Al3 B1 P4 (Amm2, no. 38) | DFT (PBEsol) (remark: doubtful) | mean high-frequency relative permittivity: 9.435 | polarization-averaged long-wavelength refractive index: 3.072
Ba4As2BrI (R-3m) | DFT (PBEsol) (remark: doubtful) | mean high-frequency relative permittivity: 6.404 | polarization-averaged long-wavelength refractive index: 2.530
C1 Lu2 N2 O2 (P63/mmc, no. 194), at the lattice parameters of Y2CN2O2 | HLE16 | mean high-frequency relative permittivity: 3.418 | polarization-averaged long-wavelength refractive index: 1.849 | n_e − n_o: 0.311
S1 Se2 Te1 Zn4 (I-4, no. 82) | DFT (r2SCAN) | mean high-frequency relative permittivity: 6.580 | polarization-averaged long-wavelength refractive index: 2.565
Al1 Ga1 Ge1 O4 (Cc, no. 9) | DFT (PBEsol) | mean high-frequency relative permittivity: 3.592 | polarization-averaged long-wavelength refractive index: 1.895
Al2 Au2 S1 Se3 (C2, no. 5) | DFT (r2SCAN) | mean high-frequency relative permittivity: 6.708 | polarization-averaged long-wavelength refractive index: 2.590
Cu2 Lu1 O2 S2 Sc1 (P4mm, no. 99) | DFT (PBEsol) (remark: doubtful: two programs disagree under PBEsol) | mean high-frequency relative permittivity: 8.355 | polarization-averaged long-wavelength refractive index: 2.890
Ba1 F1 Sb1 Sr1 (P4/nmm, no. 129), at the lattice parameters of BaSrBiF | EV93 (remark: doubtful) | mean high-frequency relative permittivity: 6.401 | polarization-averaged long-wavelength refractive index: 2.530
Cd1 Te5 Zn4 (P3m1, no. 156), +2% (0001) biaxial strain, out-of-plane dimension fixed | DFT (PBEsol) (remark: doubtful) | mean high-frequency relative permittivity: 8.937 | polarization-averaged long-wavelength refractive index: 2.990
Ag2 Ba1 S2 (P-3m1, no. 164) | DFT (r2SCAN) | mean high-frequency relative permittivity: 6.416 | polarization-averaged long-wavelength refractive index: 2.533
Ag2 Ba2 Br5 I1 (Cm, no. 8) | DFT (PBEsol) | mean high-frequency relative permittivity: 4.076 | polarization-averaged long-wavelength refractive index: 2.019
Na3 S3 Se1 Ta1 (Cm, no. 8) | DFT (PBEsol) | mean high-frequency relative permittivity: 3.600 | polarization-averaged long-wavelength refractive index: 1.897
Be1 Se1 Te1 Zn1 (Pmc21, no. 26) | r2SCAN+D3(BJ)-ATM | mean high-frequency relative permittivity: 6.679 | polarization-averaged long-wavelength refractive index: 2.584
Cd1 Mg1 Se2 Te1 Zn1 (C2, no. 5) | DFT (r2SCAN) | mean high-frequency relative permittivity: 6.017 | polarization-averaged long-wavelength refractive index: 2.453
Au1 Ir1 O2 (P63/mmc, no. 194) | N12 (remark: doubtful) | mean high-frequency relative permittivity: 12.03 | polarization-averaged long-wavelength refractive index: 3.468
Fr1 Sc1 Te2 (P63/mmc, no. 194) | SG4 (remark: doubtful) | mean high-frequency relative permittivity: 8.999 | polarization-averaged long-wavelength refractive index: 3.000